Task: estimate the optPBE-vdW result for the neutral Liᵢ defect in monoclinic Cd₂SSe (space group Pm, no. 6) (pure-element reservoirs, 24-atom supercell) (remark: doubtful: it includes the strain energy of another functional's geometry).
Answer: defect formation energy -0.37 eV

Task: estimate the r2SCAN result for the neutral Va_S defect (next to 3 Ta) in trigonal Sn₃TaS₂Se₆ (space group P3m1, no. 156) (pure-element reservoirs, 36-atom supercell) (remark: doubtful: it includes the strain energy of another functional's geometry).
Answer: defect formation energy 2.68 eV

Q: What does r2SCAN give for the neutral Ca_Zr defect in tetragonal Ir₂ZrCa (space group P4/mmm, no. 123) (pure-element reservoirs, 32-atom supercell)?
A: The defect formation energy is 2.27 eV.

Q: What does PET-OMAD-S (machine-learned potential) give for the neutral Va_Ge defect (next to 1 Ge, 1 Si and 2 Sn) in monoclinic Sn₃Ge₃Si₄ (space group Cm, no. 8) (pure-element reservoirs, 30-atom supercell)?
A: The defect formation energy is 1.58 eV.

Task: estimate the PBEsol result for a neutral Zr vacancy in ScZrP2 (space group R-3m) (52-atom cell, from the pure elements).
Answer: defect formation energy 4.31 eV

Task: estimate the SevenNet-l3i5 (machine-learned potential) result for a neutral Pt-on-Mg antisite in Mg3Y3PtSi2 (space group P-62m) (27-atom cell, from the pure elements).
Answer: defect formation energy -1.33 eV

Q: What does PBEsol give for the neutral Arᵢ defect in orthorhombic Cu₂SiSe₃ (space group Imm2, no. 44) (pure-element reservoirs, 30-atom supercell)?
A: The defect formation energy is 3.77 eV.

Task: estimate the r2SCAN result for the neutral Al_Ti defect in tetragonal AlRu₂Ti (space group P4/mmm, no. 123) (pure-element reservoirs, 32-atom supercell).
Answer: defect formation energy 0.16 eV